DFT results

crystal	space group	functional	volume-specific absorption cross-section σ_abs/V of a small sphere in H₂O (400–700 nm) [μm²/μm³]	volume-specific absorption cross-section σ_abs/V of a small sphere in H₂O (700–1350 nm) [μm²/μm³]
Ni₇GaAs₂Te₂	I4/mmm	DFT-r2SCAN	20	3.1
HfTiCAs	P6₃mc	DFT-r2SCAN	12	7.3
BaPt₆Si₄	P1	DFT-r2SCAN	17	5.4
NiCuAl	P63/mmc	DFT-r2SCAN	22	6.6
V5Si3	I4/mcm	DFT-r2SCAN	14	4.9
YFe₃Si₂	P6/mmm	DFT-r2SCAN	16	5.0
LaRh₄Ir₂	I4/mmm	DFT-r2SCAN	11	3.3
Sc6Zn2CN	Fm-3m	DFT-r2SCAN	14	4.9